Formula & Symmetry & Functional & Result \\
\hline
LiAlB2O5 & C2/c & r2SCAN & formation energy -2.78 eV per atom \\
monoclinic NbTlTeO$_{5}$ & Cc, monoclinic & DD-r2SCANH with spin-orbit coupling & excess of the least direct gap over the band gap by DD-r2SCANH 0.02 eV \\
HfAl4C4 & P-3m1 & r2SCAN & shear modulus 135.5 GPa; Young's modulus 328 GPa \\
orthorhombic zinc diarsenide (ZnAs$_{2}$) & Pna2$_{1}$, orthorhombic & r2SCAN+D4 with independent particles and r2SCAN+D4's gap & electronic permittivity by independent particles 11.11; spread of the onset of absorption between polarisations 0.34 eV \\
hexagonal Hg$_{2}$Na & P6/mmm, hexagonal & r2SCAN, for the best-conducting or the mean polarisation & energy of the lowest plasmon for the best-conducting or the mean polarisation 2.49 eV \\
cubic RhNaH$_{3}$ & Pm$\bar{3}$m, cubic & phonons alone in PBEsol, at 300 K & mean free path of electrons at 300 K 88.8 nm \\
rhombohedral BeNF$_{7}$ & R3m, rhombohedral & BSE on r2SCAN & linear dichroism of the Be K edge 18.600 Mb; depth of the Be K edge's first peak under the conduction band by the Bethe-Salpeter equation 0.5 eV \\
orthorhombic ScSeHS & Cmc2$_{1}$, orthorhombic & HSE06+D3 & formation energy -1.30 eV per atom \\
tetragonal Sc$_{2}$H$_{3}$ & P$\bar{4}$m2, tetragonal & PBEsol & volume 10.5 Å³ per atom \\
tetragonal PdCaGeSi$_{2}$ & I4mm, tetragonal & PBEsol & density 5.06 g/cm³; states at Fermi level 0.30 per eV per atom \\
monoclinic Nb$_{4}$K$_{5}$SbO$_{15}$ & Cm, monoclinic & at 0 K, r2SCAN & largest clamped Pockels coefficient r 99.84 pm/V; clamped n³r in the best direction 1109.4 pm/V; largest clamped n³r over the permittivity along the field 10.86 pm/V \\
monoclinic ZnLiNaCl$_{4}$ & Pc, monoclinic & r2SCAN & magnetic moment 0.00 μB per atom \\